DFT results

Within DFT-r2SCAN, monoclinic Ti₂Nb₆Rh (space group C2/m, no. 12) is found to have a Bader partial charge averaged over Ti sites of 0.99 e, a Bader partial charge averaged over Nb sites of -0.04 e and a Bader partial charge averaged over Rh sites of -1.73 e.

orthorhombic ScUS₃ (space group Cmcm, no. 63) was studied in DFT-r2SCAN, where its Bader partial charge averaged over Sc sites equals 1.84 e, its Bader partial charge averaged over U sites equals 1.96 e and its Bader partial charge averaged over S sites equals -1.27 e.

Cs3YSc2Te6 (space group C2/m) was studied in r²SCAN+rVV10, where its Bader partial charge averaged over Cs sites equals 0.75 e, its Bader partial charge averaged over Y sites equals 1.87 e, its Bader partial charge averaged over Sc sites equals 1.73 e and its Bader partial charge averaged over Te sites equals -1.26 e.

Ba8Ge2P (space group C2/m) was studied in DFT-r2SCAN, where its Bader partial charge averaged over Ba sites equals 0.79 e, its Bader partial charge averaged over Ge sites equals -2.15 e and its Bader partial charge averaged over P sites equals -2.03 e.

cubic BaSr₃Pd (space group Pm-3m, no. 221) was studied in DFT-r2SCAN, where its Bader partial charge averaged over Pd sites equals -2.56 e.

orthorhombic FeSO₃ (ferrous sulfite) (space group Pnma, no. 62) was studied in r²SCAN+U, where its Bader partial charge averaged over Fe sites equals 1.53 e, its Bader partial charge averaged over S sites equals 2.60 e and its Bader partial charge averaged over O sites equals -1.38 e.

Nb3Ru3Ge2Si (space group P31m) was studied in DFT-r2SCAN, where its Bader partial charge averaged over Nb sites equals 1.24 e, its Bader partial charge averaged over Ru sites equals -0.76 e, its Bader partial charge averaged over Ge sites equals -0.82 e and its Bader partial charge averaged over Si sites equals 0.18 e.

HgMnTe2 (space group R3m) was studied in r²SCAN+rVV10, where its Bader partial charge averaged over Hg sites equals 0.02 e, its Bader partial charge averaged over Mn sites equals 0.86 e and its Bader partial charge averaged over Te sites equals -0.44 e.

tetragonal Mg₂AuInSe₄ (space group I-42m, no. 121) was studied in r²SCAN+rVV10, where its Bader partial charge averaged over Mg sites equals 1.65 e, its Bader partial charge averaged over Au sites equals 0.02 e, its Bader partial charge averaged over In sites equals 1.15 e and its Bader partial charge averaged over Se sites equals -1.12 e.

Within DFT-r2SCAN, tetragonal Ti₂MnFe (space group P4/mmm, no. 123) is found to have a Bader partial charge averaged over Ti sites of 1.14 e, a Bader partial charge averaged over Mn sites of -1.00 e and a Bader partial charge averaged over Fe sites of -1.27 e.

tetragonal TiNiGe₂ (space group P4/nmm, no. 129) was studied in DFT-r2SCAN, where its Bader partial charge averaged over Ti sites equals 1.37 e, its Bader partial charge averaged over Ni sites equals -0.29 e and its Bader partial charge averaged over Ge sites equals -0.54 e.

Ba2FeTiO6 (space group Fm-3m) was studied in r²SCAN+U, where its Bader partial charge averaged over Ba sites equals 1.58 e, its Bader partial charge averaged over Fe sites equals 1.95 e, its Bader partial charge averaged over Ti sites equals 2.32 e and its Bader partial charge averaged over O sites equals -1.24 e.